Al₃AsPSb (space group Cm) was studied in LDA (remark: doubtful), where its electron effective mass equals 0.33 m₀.
Within r2SCAN+D3(BJ), ordered Zn₀.₅Cd₀.₅Al₀.₅Ga₁.₅O₄ (space group P-1) is found to have an electron effective mass of 0.26 m₀.
Within LDA, CaBe5P4 (space group P-3m1) is found to have an electron effective mass of 0.48 m₀.
Within r2SCAN, BiBr₃Cl₃Li₂Rb (space group P1) is found to have an electron effective mass of 1.07 m₀.
ordered Ge₀.₅Si₀.₅S₂ (space group I-4) was studied in PBEsol, where its electron effective mass equals 0.80 m₀.
Within optB88-vdW, BaPb2SnTe4 (space group P4/mmm) is found to have an electron effective mass of 0.14 m₀.
AgCuGa₂Se₂Te₂ (space group P1) was studied in HISS, where its electron effective mass equals 0.13 m₀.
BrCaClI₂Rb₂ (space group Immm) was studied in r2SCAN, where its electron effective mass equals 0.35 m₀.
BeP₂Sb₂Si₂Zn (space group C2) was studied in WC (remark: doubtful), where its electron effective mass equals 0.32 m₀.
Within PBEsol, CrMgO₆Sr₂ (space group I4/m) (remark: doubtful) is found to have an electron effective mass of 0.89 m₀.
BaSrBiAsO6 (space group R3) was studied in r2SCAN, where its electron effective mass equals 0.35 m₀.
Within mBEEF, ordered Mg₀.₂₅Cd₀.₂₅Zn₀.₅Se (space group P-42m) is found to have an electron effective mass of 0.16 m₀.
ordered W₀.₅Mo₀.₅Te₀.₅SSe₀.₅ (space group Pm) was studied in rVV10 (remark: doubtful: it relaxed to a cell whose proportions differ from the given one's by over 8%), where its electron effective mass equals 0.65 m₀.
Within r2SCAN+D3(BJ), Li₅NaO₆ (space group Cm) is found to have an electron effective mass of 1.25 m₀.
Within vdW-DF-C09, Br₂CaCdO₂Pb (space group Cm) is found to have an electron effective mass of 0.65 m₀.
Within TPSS, ordered Ga₀.₇₅Al₀.₂₅As₀.₂₅Sb₀.₇₅ (space group Pmm2) (remark: doubtful: the gap is so narrow that the bands may be inverted) is found to have an electron effective mass of 0.12 m₀.
Within r2SCAN, O₅SSbScZn₂ (space group P1) is found to have an electron effective mass of 0.32 m₀.
Within optB88-vdW, ordered LiAl₀.₅In₀.₅Se₀.₅S₁.₅ (space group P1) is found to have an electron effective mass of 0.34 m₀.
Within r2SCAN, AuF₆Fe (space group R-3) is found to have an electron effective mass of 2.61 m₀.
Within r2SCAN, CsKNaP (space group P-3m1) is found to have an electron effective mass of 0.19 m₀.
Within GAM, ordered PbSnSe₀.₅S₀.₅Te (space group P2/m) (remark: doubtful) is found to have an electron effective mass of 0.14 m₀.
Within LDA, SSb₃ScTe₅ (space group Pm) (remark: doubtful) is found to have an electron effective mass of 0.31 m₀.
BaCaOSe (space group P6₃mc) was studied in PBEsol, where its electron effective mass equals 0.32 m₀.
Within vdW-DF3-opt2, K₂N₉Na (space group C2/m) is found to have an electron effective mass of 1.21 m₀.
ordered AlP₀.₂As₀.₆Sb₀.₂ (space group Imm2) was studied in vdW-DF (remark: doubtful), where its electron effective mass equals 0.39 m₀.
Br₆K₃Lu (space group R3) was studied in PBEsol, where its electron effective mass equals 0.36 m₀.
Within r2SCAN+D4, ordered K₀.₇₅Rb₀.₂₅Br (space group Cmmm) is found to have an electron effective mass of 0.39 m₀.
Within r2SCAN-L, Ba₂S₂Te₂Zr (space group I4/mmm) (remark: doubtful: the gap is so narrow that the bands may be inverted) is found to have an electron effective mass of 0.32 m₀.
ordered CsSnBr₁.₂₅Cl₁.₇₅ (space group Pm) was studied in PBEsol, where its electron effective mass equals 0.82 m₀.
Within HLE16, AuO₄Sb (space group C2/c) (remark: doubtful) is found to have an electron effective mass of 3.64 m₀.
Within r2SCAN, Ga2AlBAs4 (space group P-42m) is found to have an electron effective mass of 0.22 m₀.
ordered Mg₀.₂Zn₀.₈S (space group R-3m) was studied in optB86b-vdW+U, where its electron effective mass equals 0.23 m₀.